Computed values

[r²SCAN] tetragonal Na2MnSnSe4 (space group I-4), neutral vacancy on the Na sublattice (site 1 of 2), calculated in a cell of 32 atoms: net spin magnetization integrated over the cell = 1 μB, maximum spin magnetic moment on a single atom = 4.444 μB
[PBEsol] hexagonal K3Bi (space group P63/mmc), substitutional Sn on the Bi site, on 1 of 6 sublattice sites (remark: doubtful: the moment doesn't fit the electron count, so bands are partly filled on this k-mesh): net spin magnetization integrated over the cell = 1.111 μB, maximum spin magnetic moment on a single atom = 0.467 μB
[r²SCAN] cubic Nb3Al2C (space group P4132), substitutional Mn on the Nb site, on 1 of 12 sublattice sites (remark: doubtful: the moment doesn't fit the electron count, so bands are partly filled on this k-mesh): net spin magnetization integrated over the cell = 2.47 μB, maximum spin magnetic moment on a single atom = 3.161 μB
[OFR2] hexagonal YGaO3 (space group P63cm), substitutional P on the O site (site 3 of 4), on 1 of 18 sublattice sites: net spin magnetization integrated over the cell = 1 μB, maximum spin magnetic moment on a single atom = 0.254 μB
[PBEsol] tetragonal VFe4Al3 (space group P4/mmm), substitutional Pt on the Fe site (14-fold site), on 1 of 16 sublattice sites (remark: doubtful): net spin magnetization integrated over the cell = 4.326 μB
[vdW-DF-C09] In6AlP7 (space group R3m), neutral P vacancy (site 5 of 7), 42-atom cell (remark: doubtful): net spin magnetization integrated over the cell = 0.377 μB, maximum spin magnetic moment on a single atom = 0.123 μB
[r²SCAN] Cd2SnSe4 (space group I-42m), Br substituting for Se, 1 in 20: net spin magnetization integrated over the cell = 1 μB, maximum spin magnetic moment on a single atom = 0.205 μB
[vdW-DF-cx] monoclinic Lu2SiO5 (space group P21/c), substitutional Hf on the Lu site (site 2 of 2), on 1 of 8 sublattice sites: net spin magnetization integrated over the cell = 0.999 μB
[PBEsol] rhombohedral CaBi2TiO6 (space group R3), substitutional Cd on the Bi site (3-fold site), on 1 of 6 sublattice sites (remark: doubtful: the moment doesn't fit the electron count, so bands are partly filled on this k-mesh): net spin magnetization integrated over the cell = 0.875 μB, maximum spin magnetic moment on a single atom = 0.161 μB
[PBEsol] monoclinic Na4FeO3 (space group Cc), neutral H interstitial, calculated in a cell of 48 atoms: net spin magnetization integrated over the cell = 23 μB, maximum spin magnetic moment on a single atom = 3.129 μB
[r²SCAN] cubic AlN (space group F-43m), substitutional Na on the Al site, on 1 of 27 sublattice sites: net spin magnetization integrated over the cell = 2 μB, maximum spin magnetic moment on a single atom = 0.332 μB
[rVV10] hexagonal ZnIn2S4 (space group P-3m1), substitutional Pb on the In site (6-fold site), on 1 of 12 sublattice sites (remark: doubtful): net spin magnetization integrated over the cell = 0.333 μB, maximum spin magnetic moment on a single atom = 0.058 μB
[r2SCAN0] trigonal In2Ga2SeTe3 (space group P3m1), substitutional Cd on the In site (site 1 of 2), on 1 of 8 sublattice sites (remark: doubtful): net spin magnetization integrated over the cell = 0.500 μB, maximum spin magnetic moment on a single atom = 0.127 μB
[PBEsol] KLaTi2O6 (space group P4/mmm), N substituting for O (site 3 of 3), 4.17% N: net spin magnetization integrated over the cell = 1.002 μB, maximum spin magnetic moment on a single atom = 0.419 μB
[mBJ] cubic Li3NbO4 (space group I-43m), substitutional Sn on the Nb site, on 1 of 4 sublattice sites: net spin magnetization integrated over the cell = 1 μB, maximum spin magnetic moment on a single atom = 0.289 μB
[PBEsol+D3(BJ)] monoclinic Na2GeS3 (space group P21/c), substitutional As on the S site (5-fold site), on 1 of 12 sublattice sites: net spin magnetization integrated over the cell = 1 μB, maximum spin magnetic moment on a single atom = 0.340 μB
[PBEsol] CaSnO3 (space group R-3), Ag substituting for Sn, 1 in 6: net spin magnetization integrated over the cell = 1 μB, maximum spin magnetic moment on a single atom = 0.283 μB
[optB88-vdW] monoclinic MnC6N6H8O2 (space group C2/m), neutral vacancy on the H sublattice (site 3 of 3), calculated in a cell of 46 atoms: net spin magnetization integrated over the cell = 11 μB, maximum spin magnetic moment on a single atom = 4.489 μB
[r²SCAN] cubic CuBC4N4 (space group P-43m), substitutional Bi on the C site, on 1 of 16 sublattice sites (remark: doubtful): net spin magnetization integrated over the cell = 1 μB
[LDA] M'-YTaO4 (space group P2/c), Sn substituting for Y, 1 in 4 (remark: doubtful): net spin magnetization integrated over the cell = 0.263 μB, maximum spin magnetic moment on a single atom = 0.091 μB
[TM] triclinic TlMo2O2Cl7 (space group P-1), neutral Mo interstitial, calculated in a cell of 24 atoms: net spin magnetization integrated over the cell = 4 μB, maximum spin magnetic moment on a single atom = 1.735 μB
[r2SCAN+rVV10] monoclinic Na2Ti6O13 (space group C2/m), substitutional Pb on the Na site, on 1 of 4 sublattice sites: net spin magnetization integrated over the cell = 1 μB, maximum spin magnetic moment on a single atom = 0.154 μB
[r²SCAN] Cu2SiS3 (space group Cmc21), Fe substituting for Si, 1 in 6 (remark: doubtful: the moment doesn't fit the electron count, so bands are partly filled on this k-mesh): net spin magnetization integrated over the cell = 4.151 μB, maximum spin magnetic moment on a single atom = 3.441 μB
[PBEsol] HP-clinoenstatite MgSiO3, substitutional C on the O site (4-fold site), on 1 of 24 sublattice sites: net spin magnetization integrated over the cell = 2 μB, maximum spin magnetic moment on a single atom = 0.929 μB